Relaxed structures from a DFT study of SiH3SiH2 adsorbed on Ir(211) precovered with 12.8 F per nm²

They can include metastable forms and reference structures, such as a clean host or a free molecule. Learned potentials proposed many of the starting structures, and made any amorphous part.

A slab (F14H5Ir72Si2), relaxed in rev-vdW-DF2 with the first 36 atoms held:
93
Lattice="10.5678 0 0 -2.1136 10.3543 0 0 0 25" pbc="T T F"
Ir 9.511 0.863 6
Ir 7.397 2.589 6
Ir 5.284 4.314 6
Ir 3.17 6.04 6
Ir 1.057 7.766 6
Ir -1.057 9.492 6
Ir 3.523 0 6.788
Ir 1.409 1.726 6.788
Ir -0.705 3.451 6.788
Ir 7.75 5.177 6.788
Ir 5.636 6.903 6.788
Ir 3.523 8.629 6.788
Ir 5.988 0.863 7.575
Ir 3.875 2.589 7.575
Ir 1.761 4.314 7.575
Ir -0.352 6.04 7.575
Ir 8.102 7.766 7.575
Ir 5.988 9.492 7.575
Ir 0 0 8.363
Ir 8.454 1.726 8.363
Ir 6.341 3.451 8.363
Ir 4.227 5.177 8.363
Ir 2.114 6.903 8.363
Ir 0 8.629 8.363
Ir 2.466 0.863 9.151
Ir 0.352 2.589 9.151
Ir 8.806 4.314 9.151
Ir 6.693 6.04 9.151
Ir 4.579 7.766 9.151
Ir 2.466 9.492 9.151
Ir 7.045 0 9.938
Ir 4.932 1.726 9.938
Ir 2.818 3.451 9.938
Ir 0.705 5.177 9.938
Ir -1.409 6.903 9.938
Ir 7.045 8.629 9.938
Ir 9.497 0.85 10.714
Ir 7.383 2.565 10.721
Ir 5.27 4.295 10.726
Ir 3.158 6.026 10.702
Ir 1.042 7.759 10.702
Ir -1.068 9.466 10.734
Ir 1.402 1.708 11.497
Ir 9.846 3.429 11.496
Ir 7.749 5.174 11.497
Ir 5.636 6.873 11.479
Ir 3.502 8.611 11.462
Ir 1.403 10.348 11.507
Ir 3.868 2.608 12.305
Ir 1.757 4.306 12.315
Ir -0.358 6.035 12.311
Ir 6.005 9.469 12.268
Ir 5.967 0.871 12.35
Ir 8.119 7.773 12.361
Ir 0.046 0.042 13.044
Ir 8.479 1.756 13.043
Ir 6.372 3.504 13.038
Ir 4.267 5.195 13.029
Ir 0.037 8.671 13.046
Ir 2.112 6.89 13.079
Ir 2.503 0.902 13.799
Ir 0.367 2.58 13.779
Ir 8.801 4.319 13.782
Ir 6.72 6.066 13.805
Ir 4.643 7.742 13.853
Ir 2.461 9.47 13.923
Ir 0.639 5.107 14.54
Ir 2.719 3.417 14.611
Ir 9.146 6.768 14.63
Ir 6.951 8.583 14.617
Ir 4.901 10.269 14.566
Ir 4.915 1.544 14.759
H 1.583 6.503 14.833
F 8.205 1.456 15.14
F 6.121 3.137 15.102
F 8.244 10.088 15.112
F 3.886 5.064 15.19
F -0.092 8.308 15.181
Si 2.839 7.624 15.328
H 4.706 7.26 15.417
F 2.053 0.521 15.648
F 0.004 2.199 15.625
F 8.471 3.899 15.626
F 6.35 5.637 15.662
F 3.814 2.592 16.206
F 1.641 4.202 16.228
F 8.049 7.66 16.165
F -0.473 5.9 16.257
F 5.848 9.362 16.266
Si 2.515 10.14 16.289
H 2.616 7.152 16.719
H 3.68 9.563 17.04
H 1.343 10.17 17.194

A slab (F14H5Ir72Si2), relaxed in rev-vdW-DF2 with the first 36 atoms held:
93
Lattice="10.5678 0 0 -2.1136 10.3543 0 0 0 25" pbc="T T F"
Ir 9.511 0.863 6
Ir 7.397 2.589 6
Ir 5.284 4.314 6
Ir 3.17 6.04 6
Ir 1.057 7.766 6
Ir -1.057 9.492 6
Ir 3.523 0 6.788
Ir 1.409 1.726 6.788
Ir -0.705 3.451 6.788
Ir 7.75 5.177 6.788
Ir 5.636 6.903 6.788
Ir 3.523 8.629 6.788
Ir 5.988 0.863 7.575
Ir 3.875 2.589 7.575
Ir 1.761 4.314 7.575
Ir -0.352 6.04 7.575
Ir 8.102 7.766 7.575
Ir 5.988 9.492 7.575
Ir 0 0 8.363
Ir 8.454 1.726 8.363
Ir 6.341 3.451 8.363
Ir 4.227 5.177 8.363
Ir 2.114 6.903 8.363
Ir 0 8.629 8.363
Ir 2.466 0.863 9.151
Ir 0.352 2.589 9.151
Ir 8.806 4.314 9.151
Ir 6.693 6.04 9.151
Ir 4.579 7.766 9.151
Ir 2.466 9.492 9.151
Ir 7.045 0 9.938
Ir 4.932 1.726 9.938
Ir 2.818 3.451 9.938
Ir 0.705 5.177 9.938
Ir -1.409 6.903 9.938
Ir 7.045 8.629 9.938
Ir 9.504 0.856 10.726
Ir 7.385 2.572 10.737
Ir 5.284 4.295 10.708
Ir 3.149 6.038 10.71
Ir 1.041 7.748 10.741
Ir -1.059 9.489 10.722
Ir 1.401 1.716 11.511
Ir 9.843 3.434 11.517
Ir 7.744 5.147 11.492
Ir 5.606 6.874 11.476
Ir 3.497 8.614 11.497
Ir 1.39 10.333 11.512
Ir 5.986 9.468 12.245
Ir 5.973 0.844 12.272
Ir 3.857 2.584 12.287
Ir 1.751 4.299 12.29
Ir -0.374 6.028 12.305
Ir 8.106 7.749 12.251
Ir 4.208 5.152 13.025
Ir 0.031 0.029 13.064
Ir 8.493 1.756 13.091
Ir 6.346 3.469 13.082
Ir 2.117 6.907 13.079
Ir 0.007 8.66 13.098
Ir 2.507 0.909 13.806
Ir 0.392 2.629 13.808
Ir 8.816 4.361 13.826
Ir 6.683 6.055 13.775
Ir 2.504 9.517 13.813
Ir 4.555 7.729 13.872
Ir 4.877 10.258 14.536
Ir 4.921 1.679 14.563
Ir 2.878 3.516 14.566
Ir 0.674 5.138 14.576
Ir 9.045 6.848 14.586
Ir 6.925 8.529 14.614
F 8.191 1.387 15.221
F 6.087 3.25 15.221
H 6.352 5.533 15.248
F 1.93 6.626 15.249
F -0.233 8.358 15.175
F 8.2 10.013 15.158
H 4.025 7.146 15.339
F 2.166 0.567 15.662
F 0.099 2.206 15.653
F 8.478 3.916 15.664
F 2.192 9.104 15.675
F 3.304 4.034 16.337
Si 5.433 7.845 16.263
F 4.755 1.333 16.431
F 0.422 4.822 16.43
F 8.702 6.63 16.47
F 4.714 9.079 17.04
H 6.272 4.917 17.25
Si 5.681 6.122 17.884
H 4.298 5.91 18.393
H 6.568 6.748 18.902

A slab (F14H5Ir72Si2), relaxed in rev-vdW-DF2 with the first 36 atoms held:
93
Lattice="10.5678 0 0 -2.1136 10.3543 0 0 0 25" pbc="T T F"
Ir 9.511 0.863 6
Ir 7.397 2.589 6
Ir 5.284 4.314 6
Ir 3.17 6.04 6
Ir 1.057 7.766 6
Ir -1.057 9.492 6
Ir 3.523 0 6.788
Ir 1.409 1.726 6.788
Ir -0.705 3.451 6.788
Ir 7.75 5.177 6.788
Ir 5.636 6.903 6.788
Ir 3.523 8.629 6.788
Ir 5.988 0.863 7.575
Ir 3.875 2.589 7.575
Ir 1.761 4.314 7.575
Ir -0.352 6.04 7.575
Ir 8.102 7.766 7.575
Ir 5.988 9.492 7.575
Ir 0 0 8.363
Ir 8.454 1.726 8.363
Ir 6.341 3.451 8.363
Ir 4.227 5.177 8.363
Ir 2.114 6.903 8.363
Ir 0 8.629 8.363
Ir 2.466 0.863 9.151
Ir 0.352 2.589 9.151
Ir 8.806 4.314 9.151
Ir 6.693 6.04 9.151
Ir 4.579 7.766 9.151
Ir 2.466 9.492 9.151
Ir 7.045 0 9.938
Ir 4.932 1.726 9.938
Ir 2.818 3.451 9.938
Ir 0.705 5.177 9.938
Ir -1.409 6.903 9.938
Ir 7.045 8.629 9.938
Ir 9.509 0.841 10.699
Ir 7.371 2.579 10.71
Ir 5.267 4.298 10.726
Ir 3.16 6.025 10.721
Ir 1.039 7.741 10.732
Ir -1.064 9.471 10.71
Ir 1.391 1.713 11.457
Ir 9.82 3.429 11.457
Ir 7.742 5.159 11.507
Ir 5.629 6.897 11.5
Ir 3.52 8.615 11.508
Ir 1.403 10.331 11.475
Ir 5.993 0.864 12.317
Ir 3.868 2.608 12.34
Ir 1.777 4.322 12.337
Ir 8.118 7.747 12.316
Ir 5.997 9.493 12.332
Ir -0.341 6.021 12.353
Ir 8.438 1.711 13.03
Ir 0.056 8.655 13.044
Ir 0.004 0.001 13.114
Ir 6.383 3.492 13.055
Ir 4.271 5.243 13.053
Ir 2.157 6.952 13.056
Ir 2.507 0.831 13.847
Ir 0.316 2.613 13.758
Ir 8.83 4.269 13.811
Ir 6.715 6.047 13.79
Ir 4.602 7.798 13.8
Ir 2.494 9.527 13.794
Ir 7.075 0.068 14.586
Ir 4.874 1.65 14.602
Ir 2.702 3.325 14.638
Ir 0.605 5.024 14.625
Ir 9.074 6.787 14.621
Ir 7.051 8.576 14.565
H 8.356 9.771 14.822
F 6.101 3.213 15.123
F 3.955 4.887 15.099
F 1.886 6.604 15.099
F -0.26 8.39 15.164
H 2.45 0.281 15.393
Si 0.667 1.012 15.368
F 8.525 3.683 15.647
F 6.352 5.64 15.633
F 4.327 7.49 15.681
F 2.174 9.126 15.665
F 6.292 9.961 16.117
F 6.047 0.768 16.218
F -0.492 5.884 16.225
F 7.94 7.652 16.237
F 3.745 2.377 16.26
F 1.571 4.09 16.292
Si 0.277 0.773 17.693
H 9.609 1.555 17.939
H -1.946 9.671 17.957
H 1.501 1.393 18.27

A slab (F14Ir72), relaxed in rev-vdW-DF2 with the first 36 atoms held:
86
Lattice="10.5678 0 0 -2.1136 10.3543 0 0 0 25" pbc="T T F"
Ir 9.511 0.863 6
Ir 7.397 2.589 6
Ir 5.284 4.314 6
Ir 3.17 6.04 6
Ir 1.057 7.766 6
Ir -1.057 9.492 6
Ir 3.523 0 6.788
Ir 1.409 1.726 6.788
Ir -0.705 3.451 6.788
Ir 7.75 5.177 6.788
Ir 5.636 6.903 6.788
Ir 3.523 8.629 6.788
Ir 5.988 0.863 7.575
Ir 3.875 2.589 7.575
Ir 1.761 4.314 7.575
Ir -0.352 6.04 7.575
Ir 8.102 7.766 7.575
Ir 5.988 9.492 7.575
Ir 0 0 8.363
Ir 8.454 1.726 8.363
Ir 6.341 3.451 8.363
Ir 4.227 5.177 8.363
Ir 2.114 6.903 8.363
Ir 0 8.629 8.363
Ir 2.466 0.863 9.151
Ir 0.352 2.589 9.151
Ir 8.806 4.314 9.151
Ir 6.693 6.04 9.151
Ir 4.579 7.766 9.151
Ir 2.466 9.492 9.151
Ir 7.045 0 9.938
Ir 4.932 1.726 9.938
Ir 2.818 3.451 9.938
Ir 0.705 5.177 9.938
Ir -1.409 6.903 9.938
Ir 7.045 8.629 9.938
Ir 9.49 0.84 10.727
Ir 7.376 2.56 10.731
Ir 5.272 4.29 10.731
Ir 3.166 6.013 10.706
Ir 1.03 7.756 10.701
Ir -1.079 9.467 10.739
Ir 3.497 8.601 11.438
Ir 1.391 1.719 11.501
Ir 9.853 3.433 11.507
Ir 7.74 5.163 11.503
Ir 5.639 6.872 11.485
Ir 1.378 10.349 11.477
Ir 6.003 0.865 12.331
Ir 3.863 2.589 12.289
Ir 1.758 4.328 12.343
Ir -0.349 6.034 12.31
Ir 6.003 9.483 12.281
Ir 8.101 7.776 12.372
Ir 0.047 8.656 13.048
Ir 0.041 0.055 13.055
Ir 8.492 1.766 13.06
Ir 6.383 3.498 13.063
Ir 4.252 5.224 13.052
Ir 2.105 6.899 13.057
Ir 4.515 7.783 13.736
Ir 2.498 0.869 13.797
Ir 0.385 2.61 13.797
Ir 8.82 4.338 13.792
Ir 6.7 6.061 13.805
Ir 2.488 9.465 13.753
Ir 4.869 1.542 14.586
Ir 2.801 3.359 14.601
Ir 0.703 5.229 14.589
Ir 9.153 6.807 14.614
Ir 6.841 8.531 14.61
Ir 4.765 10.204 14.59
F 8.16 1.401 15.102
F 6.129 3.085 15.117
F 4.004 4.994 15.136
F -0.097 8.354 15.141
F 8.158 10.076 15.084
F 2.132 0.44 15.64
F 0.042 2.24 15.646
F 8.523 3.925 15.642
F 6.362 5.633 15.652
F 8.02 7.655 16.133
F 3.822 2.374 16.186
F 1.732 4.351 16.151
F -0.327 5.965 16.231
F 5.656 9.31 16.244
